DFT results

Compound	Method	Remark	Valence offset (film less substrate) [eV]	Conduction offset (film less substrate) [eV]
film of barium tungstate (001) [I41/a] on barium zinc oxysulfide (010) [Cmcm]	r²SCAN+rVV10 with HSE06 band edges	-	-2.08	0.761
Pnma CaTiO3(010) on I41/amd TiO2(112), fit 2	r²SCAN+rVV10 with HSE06 band edges	-	0.540	0.875
film of cadmium sulfide (110) [F-43m] on strontium disulfide (112) [I4/mcm]	r²SCAN+rVV10 with HSE06 band edges	-	-0.891	-1.16
film of potassium chloride (100) [Fm-3m] on lanthanum borate (101) [Pnma]	r²SCAN+rVV10 with HSE06 band edges	-	-0.690	-0.830
film of strontium chloride (111) [Fm-3m] on germanium dioxide (10-10) [P3121]	r²SCAN+rVV10 with HSE06 band edges	-	1.13	2.35
film of zinc selenide (110) [F-43m] on cesium lead bromide (010) [Pnma], lattice match 2	r²SCAN+rVV10 with HSE06 band edges	-	0.00369	0.678
film of germanium (110) [Fd-3m] on osmium monosilicide (110) [P213]	r²SCAN+rVV10 with HSE06 band edges	-	0.136	0.0128
film of Ba2NF (10-14) [R-3m] on Sr2ZnN2 (001) [I4/mmm]	r²SCAN+rVV10 with HSE06 band edges	-	-0.513	-0.295
film of copper(I) iodide (100) [F-43m] on AlInP2 (100) [P-4m2] [zincblende (110)]	r²SCAN+rVV10 with HSE06 band edges	-	0.675	1.04
P42/mnm TiO2(110) on 4H SiC(10-10)	r²SCAN+rVV10 with HSE06 band edges	-	-1.33	-1.10
film of potassium bromide (100) [Fm-3m] on CdZnTe2 (001) [P-4m2] [zincblende (100)], lattice match 2	r²SCAN+rVV10 with HSE06 band edges	-	-2.30	1.69
film of copper indium telluride (110) [I-42d] on germanium telluride (11-20) [R3m]	r²SCAN+rVV10 with HSE06 band edges	-	-0.327	-0.202
film of cuprous oxide (111) [Pn-3m] on AlGaN2 (110) [Pmc21] [wurtzite (10-10)], lattice match 2	r²SCAN+rVV10 with HSE06 band edges	-	1.26	-1.18
film of lithium hexafluorozirconate (10-10) [P-31m] on alumina (01-12) [R-3c]	r²SCAN+rVV10 with HSE06 band edges	-	-3.70	-2.92
Fm-3m MgO(100) on Cmcm BaZnOS(010)	r²SCAN+rVV10 with HSE06 band edges	-	-0.291	3.02
film of alumina (01-12) [R-3c] on beryllium oxide (10-10) [P63mc]	r²SCAN+rVV10 with HSE06 band edges	-	0.232	-1.17
film of V2MoO8 (010) [Cmm2] on hafnium oxide (101) [P42/nmc]	r²SCAN+rVV10 with HSE06 band edges	-	0.305	-4.05
R-3c AlF3(10-14) on I-42d CuInSe2(110)	r²SCAN+rVV10 with HSE06 band edges	-	-6.91	3.09
film of strontium fluoride (110) [Fm-3m] on zinc chromite (110) [Fd-3m]	r²SCAN+rVV10 with HSE06 band edges	-	-3.82	0.994
film of magnesium fluoride (100) [P42/mnm] on CaPtO3 (010) [Cmcm]	r²SCAN+rVV10 with HSE06 band edges	-	-2.47	4.05
film of zinc selenide (110) [F-43m] on barium dititanate (10-1) [C2]	r²SCAN+rVV10 with HSE06 band edges	-	1.91	0.679
Fm-3m LiBr(110) on P-4m2 Si3Ge(112) [diamond structure (110)], fit 2	r²SCAN+rVV10 with HSE06 band edges	-	-3.35	1.96
film of beryllium oxide (10-10) [P63mc] on dicalcium stannide (001) [Pnma]	r²SCAN+rVV10 with HSE06 band edges	-	-5.66	3.56
film of gallium selenide (0001) [P-6m2] on hafnium diselenide (0001) [P-3m1]	r²SCAN+rVV10 with HSE06 band edges	-	0.402	1.18
film of barium telluride (100) [Fm-3m] on Ca4P2O (001) [I4/mmm]	r²SCAN+rVV10 with HSE06 band edges	-	-0.547	-0.539
film of cadmium sulfide (100) [F-43m] on V2Se9 (110) [C2/c]	r²SCAN+rVV10 with HSE06 band edges	-	-0.819	-0.242
film of magnesium fluoride (110) [P42/mnm] on hafnium disulfide (0001) [P-3m1], lattice match 2	r²SCAN+rVV10 with HSE06 band edges	-	-4.29	3.50
C2/c LaNbO4(010) on I41/amd TiO2(101)	r²SCAN+rVV10 with HSE06 band edges	-	-0.297	1.37
Fm-3m KBr(100) on Fd-3m Ge(100)	r²SCAN+rVV10 with HSE06 band edges	-	-3.20	1.65
Pmn21 Ag3AsS4(110) on P42/nmc HfO2(101)	r²SCAN+rVV10 with HSE06 band edges	-	2.07	-2.65
film of KYS2 (0001) [R-3m] on RbErS2 (0001) [R-3m], lattice match 2	r²SCAN+rVV10 with HSE06 band edges	4f levels left out	-0.0543	0.0349
film of calcium dialuminate (11-1) [C2/c] on indium antimonide (110) [F-43m]	r²SCAN+rVV10 with HSE06 band edges	-	-3.28	2.51